Li4MnCo3O8 in R-3m ((0001)-plane biaxial strain: -2%) was studied in HSE06, where its net spin moment equals 0.12 μB per atom. LiNbO3 in R-3c was studied in PBEsol, where its lowest q = 0 optical phonon frequency ν_opt (minus sign if imaginary) equals -355.2 cm⁻¹, its orientationally averaged electronic relative permittivity ε_r,∞ equals 6.575 and its n_avg (long-wavelength limit, mean over directions) equals 2.564. In experiments on LiNbO3 (R3c), the electronic permittivity is 4.5 (single crystal, at 1060 nm, square of refractive index at 1.06 um) and the refractive index is 2.2 (at 1060 nm, 298 K).